Computed values

Calculations on CuNi3O (Pm-3m) with PBEsol+DMFT yield a maximum long-time d-shell magnetic moment in the paramagnetic phase of 0.233 μ_B and a maximum equal-time d-shell moment of 1.014 μ_B.
Calculations on Pd3Ca2Sb (P63/mmc) with PBEsol yield a frequency of the lowest Γ-point optical mode (negative values denote imaginary frequencies) of 59.94 cm⁻¹.
Calculations on an atomically thin sheet of AlInCl6 (C2) (1 layer) with HSE06+D3 yield a calculated band gap of 5.47 eV.
With r2SCAN, we obtain for the neutral v_Al defect in Al4Ag5 (I4/mmm) (27-atom cell) a DOS near E_F (about ±0.4 eV) of 0.298 states/eV per atom.